Computed values

- Sc2Fe2Ga (space group Immm): DFT (r2SCAN) worst-axis ρ<sub>0λ</sub> 29.4 ×10⁻¹⁶ Ω m²
- Ho2Mo2C3 (space group C2/m): DFT (r2SCAN) worst-axis ρ<sub>0λ</sub> 44.5 ×10⁻¹⁶ Ω m²
- Ti3Au2Ga (space group P4/mmm): DFT (r2SCAN) worst-axis ρ<sub>0λ</sub> 26.2 ×10⁻¹⁶ Ω m², degree of transport spin polarisation 2 %
- Sr2InGe2 (space group P4/mbm): DFT (r2SCAN) worst-axis ρ<sub>0λ</sub> 28.0 ×10⁻¹⁶ Ω m²
- Zr<sub>3</sub>Cu<sub>2</sub>In<sub>3</sub> (space group No. 189): DFT (r2SCAN) worst-axis ρ<sub>0λ</sub> 24.7 ×10⁻¹⁶ Ω m²
- HfCuSn (space group No. 186): DFT (r2SCAN) worst-axis ρ<sub>0λ</sub> 42.6 ×10⁻¹⁶ Ω m²
- Y<sub>3</sub>Ni<sub>2</sub>Zn<sub>4</sub> (space group No. 12): DFT (r2SCAN) worst-axis ρ<sub>0λ</sub> 14.8 ×10⁻¹⁶ Ω m²
- Y<sub>7</sub>Zn (space group No. 123): DFT (r2SCAN) worst-axis ρ<sub>0λ</sub> 75.6 ×10⁻¹⁶ Ω m²
- Co<sub>2</sub>GaGe (space group No. 123): DFT (r2SCAN) worst-axis ρ<sub>0λ</sub> 10.9 ×10⁻¹⁶ Ω m², degree of transport spin polarisation 48 %
- CoSbTe (space group No. 31): DFT (r2SCAN) worst-axis ρ<sub>0λ</sub> 84.5 ×10⁻¹⁶ Ω m²
- ZrTi2C2 (space group R-3m): DFT (r2SCAN) worst-axis ρ<sub>0λ</sub> 21.7 ×10⁻¹⁶ Ω m²
- NaPt<sub>2</sub>Ga<sub>2</sub> (space group No. 127): DFT (r2SCAN) worst-axis ρ<sub>0λ</sub> 15.5 ×10⁻¹⁶ Ω m²
- PrNiGe<sub>2</sub> (space group No. 63): DFT (r2SCAN) worst-axis ρ<sub>0λ</sub> 23.1 ×10⁻¹⁶ Ω m²
- MoRh<sub>2</sub>Ir (space group No. 40): DFT (r2SCAN) worst-axis ρ<sub>0λ</sub> 10.2 ×10⁻¹⁶ Ω m²
- Sc<sub>2</sub>RuIrGa<sub>4</sub> (space group No. 38): DFT (r2SCAN) worst-axis ρ<sub>0λ</sub> 16.1 ×10⁻¹⁶ Ω m²
- ZrSeI (space group No. 59): r²SCAN+rVV10 worst-axis ρ<sub>0λ</sub> 982 ×10⁻¹⁶ Ω m²
- Pd<sub>2</sub>ZrAl (space group No. 194): DFT (r2SCAN) worst-axis ρ<sub>0λ</sub> 15.4 ×10⁻¹⁶ Ω m²
- ScNiIr (space group No. 74): DFT (r2SCAN) worst-axis ρ<sub>0λ</sub> 12.2 ×10⁻¹⁶ Ω m²
- TaMo<sub>4</sub>Se<sub>10</sub> (space group No. 1): r²SCAN+rVV10 worst-axis ρ<sub>0λ</sub> 95.2 ×10⁻¹⁶ Ω m²
- K<sub>2</sub>CuCrSe<sub>4</sub> (space group No. 70): r²SCAN+rVV10 worst-axis ρ<sub>0λ</sub> 800 ×10⁻¹⁶ Ω m², degree of transport spin polarisation 100 %
- Ti<sub>2</sub>V<sub>11</sub> (space group No. 166): DFT (r2SCAN) worst-axis ρ<sub>0λ</sub> 25.2 ×10⁻¹⁶ Ω m², degree of transport spin polarisation -29 %
- CaAc<sub>2</sub>InN (space group No. 123): r²SCAN+rVV10 worst-axis ρ<sub>0λ</sub> 102 ×10⁻¹⁶ Ω m²
- YTaRu<sub>2</sub> (space group No. 123): DFT (r2SCAN) worst-axis ρ<sub>0λ</sub> 22.3 ×10⁻¹⁶ Ω m²
- BaLa3S4 (space group P63/mmc): r²SCAN+rVV10 worst-axis ρ<sub>0λ</sub> 32.2 ×10⁻¹⁶ Ω m²